Simulation summary

crystal & symmetry & case & method & remark & unrelaxed defect formation energy [eV] & change in net magnetic moment [μB] \\
\hline
Ba$_{5}$Si$_{2}$As & I4/mcm & neutral silicon vacancy (V$_{\mathrm{Si}}$), Si-rich regime & r2SCAN & Another defect let the crystal relax to a form that is 6 meV per atom lower, so the crystal is unstable at 0 K, and these numbers are for the undistorted form & 2.27 & 1.4 \\